First-principles data

r²SCAN-D4//ωB97X-D3(BJ) predicts that the pre-reaction complex of the gas-phase protolysis MoO2(NH2)Cl + NH3 → MoO2(NH2)2 + HCl (singlet) (remark: not checked against measurements) has an enthalpy at 298 K relative to the separated reactants of -56.5 kJ/mol. r2SCAN predicts that Ge substituting for In neighboring Mg substituting for In in bixbyite In2O3 (Ia-3, No. 206) (in its lowest form at each charge) (remark: not checked against measurements) has a relaxation volume (charge 0) of -15.1 Å³, a slope of the formation energy with tensile biaxial strain in the (001) plane (charge 0, minimum over orientations) of 154 meV/%, a slope of the formation energy with tensile biaxial strain in the (001) plane (charge 0, maximum over orientations) of 163 meV/%, a slope of the formation energy with tensile strain under uniaxial stress along [110] (charge 0, minimum over orientations) of 33 meV/% and a slope of the formation energy with tensile strain under uniaxial stress along [110] (charge 0, maximum over orientations) of 78 meV/%.